{"formula": "TiVCSi", "sg": "Pmm2", "case": "neutral Ti vacancy (4-fold site), 32-atom cell", "xc": "DFT (PBEsol)", "DOS near E_F (about ±0.4 eV) [states/eV per atom]": 0.655}
{"formula": "Au1 Cu1 Mg4 Rh2", "sg": "R-3m", "case": "neutral gold vacancy, 32-atom supercell", "xc": "DFT (PBEsol)", "DOS near E_F (about ±0.4 eV) [states/eV per atom]": 0.377}
{"formula": "Bi1 Co1 La3", "sg": "R-3m", "case": "substitutional silicon on the bismuth site, 1 in every 7 substituted", "xc": "DFT (PBEsol)", "DOS near E_F (about ±0.4 eV) [states/eV per atom]": 0.866}
{"formula": "Co1 Ir1 Mn6", "sg": "P-6m2", "case": "substitutional zinc on the cobalt site, 1 in every 6 substituted", "xc": "hybrid DFT (HSE06)", "DOS near E_F (about ±0.4 eV) [states/eV per atom]": 0.663}
{"formula": "In3 O2 Ti9", "sg": "P-3m1", "case": "substitutional niobium on the titanium site (13-fold site), 1 in every 18 substituted", "xc": "vdW-DF-C09", "DOS near E_F (about ±0.4 eV) [states/eV per atom]": 0.963}
{"formula": "Ca1 Ga1 La1 Si1", "sg": "Amm2", "xc": "DFT (r2SCAN)", "DOS near E_F (about ±0.4 eV) [states/eV per atom]": 0.452}
{"formula": "Ni1 Pt9 Ta2", "sg": "P4/mmm", "xc": "GAM", "DOS near E_F (about ±0.4 eV) [states/eV per atom]": 0.756, "degree of spin polarisation around E_F [%]": -41.83, "maximum local spin moment [Bohr magnetons]": 0.807}
{"formula": "Mg4PdAg2", "sg": "R-3m", "case": "neutral Mg-on-Pd antisite, 28-atom cell", "xc": "hybrid DFT (HSE06)", "DOS near E_F (about ±0.4 eV) [states/eV per atom]": 0.279}
{"formula": "Sn2Pt3S2Se8", "sg": "P3m1", "case": "neutral Sn-on-Se antisite (site 1 of 8), 45-atom cell", "xc": "r²SCAN+D3(BJ)", "DOS near E_F (about ±0.4 eV) [states/eV per atom]": 0.182}
{"formula": "Ti4CO5", "sg": "P-1", "case": "neutral O vacancy (site 3 of 3), 30-atom cell", "xc": "DFT (PBEsol)", "DOS near E_F (about ±0.4 eV) [states/eV per atom]": 0.372}
{"formula": "TaSi2", "sg": "P3112", "case": "Al substituting for Ta, 1 in 9", "xc": "HSEsol", "remark": "doubtful: the average over energy may be far from the value at the Fermi level itself, and can even change the other way", "DOS near E_F (about ±0.4 eV) [states/eV per atom]": 0.229}
{"formula": "Y2Pt4InGe3", "sg": "C222", "case": "Sn substituting for Ge (8-fold site), 1 in 9", "xc": "DFT (PBEsol)", "DOS near E_F (about ±0.4 eV) [states/eV per atom]": 0.546}
{"formula": "Cr1 Fe17 Ga6", "sg": "C2", "xc": "DFT (r2SCAN)", "remark": "doubtful", "DOS near E_F (about ±0.4 eV) [states/eV per atom]": 0.575, "degree of spin polarisation around E_F [%]": -32.05, "maximum local spin moment [Bohr magnetons]": 2.851}
{"formula": "C4 Ga1 V8", "sg": "P-1", "case": "neutral vanadium vacancy (site 4 of 4), 26-atom supercell", "xc": "mBEEF", "DOS near E_F (about ±0.4 eV) [states/eV per atom]": 0.667}
{"formula": "Sc3 Si1 Te2", "sg": "C2/m", "xc": "DFT (PBEsol)", "DOS near E_F (about ±0.4 eV) [states/eV per atom]": 0.397}
{"formula": "Al12 Nb1 Zr3", "sg": "P4mm", "xc": "DFT (r2SCAN)", "DOS near E_F (about ±0.4 eV) [states/eV per atom]": 0.276}
{"formula": "BaGa4", "sg": "I4/mmm", "xc": "mBEEF", "remark": "doubtful", "DOS near E_F (about ±0.4 eV) [states/eV per atom]": 0.257}
{"formula": "Au2 In2 Sn1", "sg": "P-3m1", "xc": "MS-B86bl", "DOS near E_F (about ±0.4 eV) [states/eV per atom]": 0.422}
{"formula": "A15 Nb3Ir", "case": "substitutional gallium on the iridium site, Ga doping level: 25%", "xc": "TPSS", "DOS near E_F (about ±0.4 eV) [states/eV per atom]": 0.892}
{"formula": "Cu1 Ni1 Ru1", "sg": "P3m1", "case": "substitutional silver on the ruthenium site, 1 in every 9 substituted", "xc": "HISS", "DOS near E_F (about ±0.4 eV) [states/eV per atom]": 0.595}
{"formula": "As3 Mo2 P5 W2", "sg": "Cm", "case": "neutral phosphorus vacancy (next to 2 Mo, 1 P and 2 W), 36-atom supercell", "xc": "r²SCAN+SOC", "DOS near E_F (about ±0.4 eV) [states/eV per atom]": 0.334}
{"formula": "C1 Ge14 Sn1", "sg": "P3m1", "case": "neutral germanium vacancy (site 11 of 14), 48-atom supercell", "xc": "r²SCAN+SOC", "DOS near E_F (about ±0.4 eV) [states/eV per atom]": 0.160}
{"formula": "YZr5Zn6", "sg": "Immm", "case": "neutral Zn vacancy (next to 1 Y, 6 Zn and 7 Zr), 24-atom cell", "xc": "hybrid DFT (HSE06)", "DOS near E_F (about ±0.4 eV) [states/eV per atom]": 0.603}
{"formula": "Mg1 N1 Ni1 Rh2", "sg": "P4/mmm", "case": "substitutional gallium on the nickel site, 1 in every 6 substituted", "xc": "vdW-DF2", "DOS near E_F (about ±0.4 eV) [states/eV per atom]": 0.554}